Al4PAs2Sb [P-42m] by r²SCAN -> C13 53.45 GPa, C33 112.6 GPa, C44 54.86 GPa, Poisson's ratio (Voigt–Reuss–Hill average) 0.255, estimated Vickers hardness (empirical correlation) 6.448 GPa, aggregate compressional wave velocity V_P 6.023 km s⁻¹
KNaAsH [P3m1] by PBEsol -> C13 3.43 GPa, C33 28.93 GPa, C44 4.14 GPa, Poisson's ratio (Voigt–Reuss–Hill average) 0.282, aggregate compressional wave velocity V_P 3.466 km s⁻¹, S-wave velocity of the polycrystalline material 1.908 km s⁻¹
SbGaO2S [P4mm] by PBEsol -> C13 59.10 GPa, C33 137.4 GPa, C44 1.93 GPa, Poisson's ratio (Voigt–Reuss–Hill average) 0.400
NiAs-type cobalt monoantimonide [P63/mmc] by PBEsol -> C13 103.9 GPa, C33 259.5 GPa, C44 106.2 GPa, Poisson's ratio (Voigt–Reuss–Hill average) 0.286, aggregate compressional wave velocity V_P 5.241 km s⁻¹, S-wave velocity of the polycrystalline material 2.868 km s⁻¹
CaLaS2 [P4/mmm] by PBEsol -> C13 22.64 GPa, C33 181.4 GPa, C44 28.87 GPa, Poisson's ratio (Voigt–Reuss–Hill average) 0.262, aggregate compressional wave velocity V_P 5.594 km s⁻¹, S-wave velocity of the polycrystalline material 3.177 km s⁻¹
CuSiSbS [R3m] by r²SCAN -> C13 32.38 GPa, C33 149.4 GPa, C44 29.69 GPa, Poisson's ratio (Voigt–Reuss–Hill average) 0.268, aggregate compressional wave velocity V_P 5.089 km s⁻¹, S-wave velocity of the polycrystalline material 2.864 km s⁻¹
Ba2SrAu [P4/mmm] by HSE06 -> C13 8.40 GPa, C33 31.04 GPa, C44 7.58 GPa, Poisson's ratio (Voigt–Reuss–Hill average) 0.272, aggregate compressional wave velocity V_P 2.373 km s⁻¹, S-wave velocity of the polycrystalline material 1.328 km s⁻¹
MnCo2Al4 [R-3m] by HSE06 (remark: not the ground state) -> C13 63.49 GPa, C33 262.6 GPa, C44 71.98 GPa, maximum local spin moment 3.811 Bohr magnetons, Poisson's ratio (Voigt–Reuss–Hill average) 0.245, aggregate compressional wave velocity V_P 7.053 km s⁻¹
HgGeCl6 [R-3] by optB88-vdW -> C13 24.06 GPa, C33 63.01 GPa, C44 6.69 GPa, Poisson's ratio (Voigt–Reuss–Hill average) 0.373, aggregate compressional wave velocity V_P 3.326 km s⁻¹, S-wave velocity of the polycrystalline material 1.496 km s⁻¹
Sc3In2GaN6 [P3m1] by optPBE-vdW -> C13 97.08 GPa, C33 168.8 GPa, C44 47.35 GPa, Poisson's ratio (Voigt–Reuss–Hill average) 0.336, aggregate compressional wave velocity V_P 6.362 km s⁻¹, S-wave velocity of the polycrystalline material 3.163 km s⁻¹
EuRhGa [P4/nmm] by r²SCAN -> C13 30.81 GPa, C33 72.25 GPa, C44 20.95 GPa, maximum local spin moment 6.883 Bohr magnetons, Poisson's ratio (Voigt–Reuss–Hill average) 0.267, aggregate compressional wave velocity V_P 3.387 km s⁻¹
BaCo2Sb2 [I4/mmm] by PBEsol -> C13 51.75 GPa, C33 64.48 GPa, C44 36.08 GPa, maximum local spin moment 0.855 Bohr magnetons, Poisson's ratio (Voigt–Reuss–Hill average) 0.290, aggregate compressional wave velocity V_P 3.772 km s⁻¹